First-principles data

TlHgInBr3Cl3 (P1) / DFT (LDA) (remark: doubtful: it includes the strain energy of another functional's geometry) / energy of mixing from TlHgInCl6 and TlHgInBr6 in the P312 structure: 2.073 meV/atom